First-principles data

compound	symmetry	system	functional	remark	result
a-Ga-Zn-O (cation ratio Ga:Zn = 5:1)	-	O atom (bonded to 2 Ga and 1 Zn; 3.25 Å from the defect) at interstitial H (charge -1; as a hydroxyl; nearest metals Ga at 2.3 Å, Ga at 2.4 Å, Ga at 2.4 Å, Zn at 2.7 Å and Ga at 3.1 Å)	DFT (r2SCAN)	such values missed their lab check; a learned potential made the glass; metals trap two of the electrons; includes a lasting rearrangement of the glass	quadrupole coupling C_Q of ¹⁷O 5.47 MHz; field-gradient asymmetry η 0.58
bare wurtzite ZnO(10-10)	-	etch step CH2F2(g) → CH2F (on 1 O and 1 Zn) + F (on 1 Zn), with the surface's Zn-O formed, and Zn-O parted (CH2F2 breaking its C-F bond), 1.34 nm² cell	r2SCAN+rVV10	charges from the smooth valence density	Bader charge of the reacting Zn atom at the transition state 1.30 e; Bader charge of the reacting O atom at the transition state -1.17 e; Bader charge of the reacting C atom at the transition state 0.86 e; Bader charge of the reacting F atom at the transition state -0.67 e
GaAl3P4	P-43m	silicon substituting for phosphorus, alloy with an ordered atomic arrangement	DD-RSH-CAM	this method missed its lab check	highest stable charge 1 e; lowest stable charge -1 e
aminated monoclinic HfO2(001) with 3.8 × 10¹⁴ cm⁻² bridging NH2 and 3.8 × 10¹⁴ cm⁻² bridging OH	-	C atom (in C5HF6O2; bonded to O and 2 C; one of 2 alike) of reacted hexafluoroacetylacetone (enol) (split into C5HF6O2 (on Hf) and H (on O)), surface coverage 0.95 nm⁻²	HSE06 ΔSCF on r2SCAN+rVV10 geometries	not checked against measurements; the surface is metastable, as it has a lower form; other products may be lower; less sure, as electrons probably drifted into a level that the hole pulls down	core-level C 1s binding-energy shift (relative to C bonded to O and 2 C in gaseous Hhfac, a mean over 2 such atoms) -2.36 eV
bare CuO(111)	-	reaction CuCl2* + NH3(g) → CuCl2(NH3)* at a top Cu atom (originally bonded to 3 O), 1.39 nm² cell	r2SCAN+rVV10	not checked against measurements; a state may be metastable; r2SCAN+rVV10 distorts this crystal's cell	reaction energy of the ligand's uptake -0.35 eV
a-Ga-Zn-O (cation ratio Ga:Zn = 2:1)	-	O atom (of a hydroxyl; neighbours Ga at 1.88 Å (which has 4 O), Zn at 2.02 Å (4 O); H at 0.980 Å; 0.98 Å from the defect) at interstitial H (charge +1; as a hydroxyl; nearest metals Ga at 2.4 Å, Zn at 2.4 Å, Ga at 2.6 Å, Ga at 3.1 Å and Ga at 3.3 Å)	DFT (r2SCAN)	not checked against measurements; a learned potential made the glass; without the cell's charged background, about 0.2 eV higher per unit of positive charge; with the core hole its sign may differ	initial-state O 1s binding-energy shift (relative to its element's mean in the defect-free film) 0.95 eV; initial-state O 1s binding-energy shift (relative to the same atom without the defect) 1.39 eV
HfZrO4 (hafnium zirconate)	P-1	platinum substituting for hafnium, alloy with an ordered atomic arrangement	DFT (r2SCAN)	the spin is unsure	unpaired electrons (charge +2) 0.0; unpaired electrons (charge +1) 1; unpaired electrons (charge 0) 0.0; unpaired electrons (charge -2) 0.0; unpaired electrons (charge -4) 0.0; local moment on the Pt atom (charge +1, in its PAW sphere) 0.37 μB
α-cristobalite SiO2(101) with a single-silanol density of 4.9 nm⁻²	-	band of the bend of OH bonded to Si (mixed with the bend of CH bonded to two C and Hf; one mode per cell) at the reacting site after the step O-Hf(C5H5)2Cl* + H2O → O-Hf(C5H5)2(OH)* + HCl (earlier: HfCp2Cl2 binds at O-H and loses Cl as HCl), computational cell 1.6 nm² in area	rev-vdW-DF2	not checked against measurements; the product may have lower forms	infrared intensity (per cell, field normal to the surface) 42 km/mol
W at the Rh(111)/TiN(001) coincidence interface	-	1.00 nm² of interface per solute atom, surface cell ratio 16:11, relative rotation 4.3°, residual TiN strain 2.4% / -0.8%	DFT (r2SCAN)	this method missed its lab check; an idealized interface, with no sites tried inside the TiN; the host has moments that may be an artifact	Rice-Wang change in the work of separation per solute atom (negative if embrittling) (solute on the Rh fracture surface) -0.20 eV; change in the work of separation per area (solute on the Rh fracture surface) -0.03 J/m²
PdSi (palladium monosilicide)	Pnma	unsupported nanowire of diameter 0.57 nm with its axis along [010], made, modeled as a periodic Pd3Si3 cell of 6 atoms	DFT (r2SCAN)	-	share of the bulk's bonds lost in the ideal cut (bonds of up to 2.93 Å) 48 %; share of undercoordinated atoms in the ideal cut 100 %
Co	P63/mmc	step along [0001] on the (10-10) surface, unreconstructed, one layer high	LDA on rescaled PBEsol geometries	not checked against measurements; not resolved from the numerical error	step-step repulsion coefficient A (in an energy per length of A/w² for terraces of width w) 35 meV Å
a-In-Zn-O (cation ratio In:Zn = 5:1)	-	O atom (neighbours In at 2.10 Å (which has 5 O), In at 2.11 Å (6 O), In at 2.19 Å (6 O); 2.38 Å from the defect) at interstitial H (charge -1; as H on metal; nearest metals In at 1.8 Å, In at 2.1 Å, In at 2.8 Å, In at 3.1 Å and In at 3.2 Å)	LAK on r2SCAN geometries	such values missed their lab check; a learned potential made the glass; usually not the lowest form at this charge	quadrupole coupling C_Q of ¹⁷O 3.65 MHz; field-gradient asymmetry η 0.64
SiHCl3 on a GaN(0001) slab with OH on three out of four top Ga atoms and H2O on the others	-	adsorbed without dissociation, 0.95/nm²	HSE06-D3//r2SCAN+rVV10	not checked against measurements; the slab has an unscreened polarization field; the surface is metastable, as it has a lower form; at best metastable, as a reacted form is lower in r2SCAN+rVV10	adsorption energy (negative if bound) -0.46 eV
cubic Y2O3	Ia-3	F on O's site next to F on O's site, charge -1, spin 1/2, about C1 symmetry, nucleus: Y with 6 O at 2.25 to 2.37 Å, 3.67 Å from the atom with the most spin	DD-PBE0 on HSE06 geometries	hardly checked against measurements for such a metal; the orbital term is left out, and may be large; the isotropic part lacks core polarization	isotropic ⁸⁹Y hyperfine coupling a -19.6 MHz; axial ⁸⁹Y hyperfine coupling b (A∥ = a + 2b) -2.94 MHz
antipolar orthorhombic (Pbca) Hf0.5Zr0.5O2 with Lu on 6.25% of the cation sites and compensating vacancies on 1.56% of the O sites	-	clamped to the polar phase's (111) plane at -2% biaxial strain, in its own lowest orientation, one quasi-random Hf15Zr15Lu2O63 cell	DFT (r2SCAN)	not checked against measurements	energy relative to the polar Pca21 film -11.9 meV per formula unit
loss of one F atom from adsorbed IrF6 to the Ir(211) surface, leaving IrF5* and F*, at an aluminum precoverage of 3.7 atoms per nm²	-	slab area 1.09 × 10⁻¹⁴ cm² per cell	harmonic transition-state theory on optB88-vdW//rev-vdW-DF2	the same calculation in rev-vdW-DF2 missed its lab check on clean surfaces' barriers; the surface itself rearranges; it may split as it lands; may be too fast, as any rise to the separated fragments isn't counted	log10 of the forward rate constant in s⁻¹ (200 °C) 12.4; log10 of the forward rate constant in s⁻¹ (300 °C) 12.4; log10 of the forward rate constant in s⁻¹ (400 °C) 12.5